Computed values

MgPt2Al5 (Immm) by DFT (r2SCAN) → Bader partial charge averaged over Mg sites 1.60 e, Bader partial charge averaged over Pt sites -4.30 e, Bader partial charge averaged over Al sites 1.40 e
Ba2NiPt (R3m) by r²SCAN+rVV10 → plasma frequency 2.35 eV, r.m.s. Fermi speed 3.99 ×10⁵ m/s, ρ·λ 39.0 ×10⁻¹⁶ Ω m², lowest plasma frequency ωp 2.25 eV, maximum plasma energy ħω_p 2.53 eV, ρλ product along the best axis 38.7 ×10⁻¹⁶ Ω m²
KBaNpS4 (I4mm) by r²SCAN+rVV10 → magnitude of CQ(Ba) 29.4 MHz, maximum barium nuclear quadrupole resonance (NQR) frequency 14.7 MHz
VRuRhGa (F-43m) by DFT (r2SCAN) → interband ε2 at 0.5 eV 46, interband ε2 at 0.75 eV 25, interband ε2 at 1 eV 25, interband ε2 at 1.25 eV 25, interband ε2 at 1.5 eV 29, interband ε2 at 2 eV 32
BaMg4Si2 (Cmmm) by DFT (r2SCAN) → Ba 5p PDOS per atom integrated over occupied states 6.0, occupied Ba 5p band center relative to the Fermi level -13.52 eV, Si 3p PDOS per atom integrated over occupied states 4.0, occupied Si 3p band center relative to the Fermi level -2.31 eV
CaLa4Au5 (P4/mmm) by DFT (r2SCAN) → plasma frequency 4.50 eV, r.m.s. Fermi speed 5.39 ×10⁵ m/s, ρ·λ 13.8 ×10⁻¹⁶ Ω m², lowest plasma frequency ωp 3.60 eV, maximum plasma energy ħω_p 4.89 eV, ρλ product along the best axis 11.8 ×10⁻¹⁶ Ω m²
FrK2H3 (P-3m1) by r²SCAN+rVV10 → mean atomic volume 25.5 Å³ per atom
MgFe2Br8 (C2/m) by r²SCAN+U+rVV10 (remark: Some of its fitted couplings may be false, so none of these values can be relied on) → Néel point 27 K, mean-field estimate of the ordering temperature 47 K, paramagnetic Curie–Weiss temperature -73 K
Cs2AgAl3F12 (R-3m) by DFT (r2SCAN) → computed minimum direct band gap 4.29 eV
YPtGe (Imm2) by DFT (r2SCAN) → average volume of yttrium atoms by Bader partitioning 14.6 Å^3, average volume of platinum atoms by Bader partitioning 25.2 Å^3, average volume of germanium atoms by Bader partitioning 18.4 Å^3
CoPtSe4 (C2/m) by r²SCAN+rVV10 → interband ε2 at 3 eV 13, interband ε2 at 5 eV 5.5
Ca3Y2Sb3O14 (C2/m) by hybrid DFT (HSE06) → size of the largest magnetic moment inside any oxygen atomic sphere 0.34 μ_B
Sc6Pd2Si (P-62m) by DFT (r2SCAN) → mean atomic volume 20.5 Å³ per atom
Nb2WMo2 (Cmcm) by DFT (r2SCAN) → DOS at the Fermi level 0.52 per eV per atom
RbAg2Be2F7 (R32) by hybrid DFT (HSE06) → computed minimum direct band gap 4.42 eV, computed energy gap including spin-orbit interaction 4.20 eV, computed direct band gap with SOC 4.27 eV
CaFeCoGe2 (I-4m2) by DFT (r2SCAN) → magnitude of CQ(Ge) 34.8 MHz, maximum germanium nuclear quadrupole resonance (NQR) frequency 5.68 MHz